Formula, Space group, Case, Method, Remark, Result
ScAl7N8, Cm, "Li on Sc's site, an ordered alloy", DD-RSH-CAM, -, "distance from the Li atom to its nearest neighbour, N (charge 0) 1.90 Å; displacement of the Li atom from the lattice site (charge 0) 0.11 Å; distance from the Li atom to its nearest neighbour, N (charge -1) 1.93 Å; displacement of the Li atom from the lattice site (charge -1) 0.16 Å; distance from the Li atom to its nearest neighbour, N (charge -2) 2.00 Å; displacement of the Li atom from the lattice site (charge -2) 0.05 Å"
W(110)-(2×1) with 0.5 ML of O in threefold hollow sites, -, "surface W atom (bonded to O and 10 W, and to N of the adsorbate; 1.0 Å below the adsorbate-free surface's top heavy atom; one of 2 alike) beside the adsorbed product of the step Hf(NMe2)4 → Hf(NMe2)3* + NMe2*, adsorption density 0.88 nm⁻²", RPBE ΔSCF on r2SCAN+rVV10 geometries, "its lab check passed, but had no case like this; the product may have lower forms", "core-level W 4f7/2 binding energy (from the Fermi level, calibrated to one measured line) 31.52 eV; core-level W 4f7/2 binding-energy shift (relative to the substrate's own line) 0.13 eV"
Ru₂Al₃, No. 139, vanadium incorporated on the Ru sublattice, RPBE on r2SCAN geometries, not checked against measurements, solution energy (against bulk V and bulk Ru) 1.41 eV
reaction Ru(acac)2(CO)2* → Ru(acac)(CO)2* + acac* on Al-terminated RuAl(100) precovered with 2.5 CH3 per nm², -, "1.61 nm² cell, acac: acetylacetonate", harmonic transition-state theory on rev-vdW-DF2, "this method missed its lab check on clean surfaces' barriers; any barrier to entering the layer is left out; may be too fast, as any rise to the separated fragments isn't counted", "log10 of the reaction probability per collision from the gas (300 °C, if the layer doesn't block it) 0.0"
"(111) surface of aluminum, initially bare, with 10.9 oxygen atoms added per square nanometer", -, "recoil ejection of O from the surface, PKA: O with 3 O–Al bonds to the surface, depth from topmost atom: 0.02 Å, E_PKA = 10.81 eV, direction: outward normal, cell: 0.83 nm², temperature: 0 K, one trajectory", r2SCAN molecular dynamics, -, magnetic moment within the O's atomic spheres (at 57.97 fs) 1.28 μB; magnetic moment within the O's atomic spheres (at 73.2 fs) 1.32 μB
Sb substituting for Si at the coincidence interface of Si-terminated CoSi2(111) with N-terminated wurtzite AlN(000-1), -, "one solute atom per 1.10 nm², matched at 9:13 surface cells, rotated by 13.9°, AlN strained by 0.7% and 0.7%", DFT (r2SCAN), "this method missed its lab check; an idealized interface, with no sites tried inside the AlN; the conductor would break within itself first", Rice-Wang change in the work of separation per solute atom (negative if embrittling) (solute on the CoSi2 fracture surface) -1.28 eV; change in the work of separation per area (solute on the CoSi2 fracture surface) -0.19 J/m²
non-crystalline Y₂O₃, -, "reaction Y-O + HCl → Y-Cl + H-O of one molecule with one Y-O bond, at one 2.27 Å bond picked for a low product, with the attacked Y bonded to 7 O, and the leaving O to 4 Y at angles of 93°, 123° and 133° to the bond, in the product", r2SCAN+rVV10, a learned potential made the glass; other bonds change too; the molecule falls apart with no barrier; the attacked bond doesn't fully break, distance from the attacked Y to the leaving O 2.29 Å; distance from the attacked Y to the molecule's Cl 2.90 Å; distance from the molecule's Cl to the transferred H 4.07 Å; distance from the leaving O to the transferred H 0.98 Å
ruthenium monosilicide, No. 221, "vacancy-assisted Nb migration, on the Si sublattice, in a pair with one Si vacancy", PBEsol on r2SCAN geometries, not checked against measurements; may not be converged with the cell's size, solute-vacancy binding energy (positive if they attract) 0.32 eV
one Y atom on free-standing monolayer InSe with one Se vacancy in the upper face, -, -, r2SCAN+rVV10, this method missed its lab check; a lower state that displaces an atom of the sheet isn't counted, "binding energy (at its deepest site, against the free atom, positive if bound) 4.16 eV; energy relative to bulk Y (at its deepest site) 0.18 eV; energy relative to an adatom on the pristine sheet (at its deepest site) -0.65 eV"
Ga-Zn-O in the amorphous phase (Ga:Zn at. ratio 1:2), -, "O atom (neighbours Ga at 1.88 Å (which has 5 O), Zn at 1.97 Å (4 O), Zn at 1.98 Å (3 O), Zn at 1.98 Å (3 O); 2.61 Å from the defect) at an O vacancy (charge 0; the missing O was bonded to 1 Ga and 2 Zn; nearest metals Ga at 1.5 Å, Zn at 1.5 Å, Zn at 2.1 Å, Ga at 3.2 Å and Zn at 3.4 Å), broadening = 1 eV, energy calibrated to expt. ZnO peak", r2SCAN with a full core hole, not checked against measurements; a learned potential made the glass, peak cross-section of the O K-edge absorption (the only peak) 1.55 Mb
RuO₄ adsorbed on the hydroxylated monoclinic HfO₂ (001) surface (7.6 bridging OH/nm²), -, "molecular adsorption, coverage 0.95 nm⁻²", r2SCAN+rVV10, -, net Bader charge on the adsorbate -0.09 e; vacuum level shift on adsorption -0.07 eV
diamond cubic elemental silicon, -, "Pt_Si–Fᵢ center, spin-polarized, total moment 0 μB at charge state +1 and 1 μB at charge state 0, not the lowest-energy structure but a metastable one at charge state +1", hybrid DFT (HSE06), such values missed their lab check, "relaxation energy (charge +1, from the geometry of charge 0) 0.12 eV; Huang Rhys factor (charge +1, from the geometry of charge 0) 6.1; effective phonon energy (charge +1, along the +1/0 configuration coordinate) 20 meV; relaxation energy (charge 0, from the geometry of charge +1) 0.12 eV; Huang Rhys factor (charge 0, from the geometry of charge +1) 6.1; effective phonon energy (charge 0, along the +1/0 configuration coordinate) 19 meV"